- titanium dibromide (P-3m1): r2SCAN+U+rVV10 layer thickness between outermost nuclei 3.04 Å, layer strain when freed 0.0 %, layer spacing in the crystal 6.21 Å, shortest contact between layers 3.89 Å
- RaB2H6 (R3m): r2SCAN+rVV10 layer thickness between outermost nuclei 2.80 Å, layer strain when freed -1.4 %, layer spacing in the crystal 4.69 Å, shortest contact between layers 2.48 Å
- AlGa2Te3 (C2/m): r2SCAN+rVV10 layer thickness between outermost nuclei 5.40 Å, layer spacing in the crystal 7.55 Å, shortest contact between layers 4.01 Å
- Ba2Cu2Ga (R-3m): r2SCAN+rVV10 layer thickness between outermost nuclei 5.23 Å, layer strain when freed 0.9 %, layer spacing in the crystal 9.42 Å, shortest contact between layers 4.05 Å
- In2Ba4O7 (Cmcm): r2SCAN+rVV10 layer thickness between outermost nuclei 11.26 Å, layer spacing in the crystal 13.91 Å, shortest contact between layers 3.56 Å
- CH3N5OZn (Pbcm): r2SCAN+rVV10 layer thickness between outermost nuclei 7.11 Å, layer spacing in the crystal 6.25 Å, shortest contact between layers 2.13 Å
- AcHBrCl (R3m): r2SCAN+rVV10 layer thickness between outermost nuclei 3.79 Å, layer strain when freed -0.2 %, layer spacing in the crystal 6.65 Å, shortest contact between layers 3.79 Å
- C15H12CoN6O3 (P-1): r2SCAN+rVV10 layer thickness between outermost nuclei 6.58 Å, layer spacing in the crystal 5.48 Å, shortest contact between layers 1.73 Å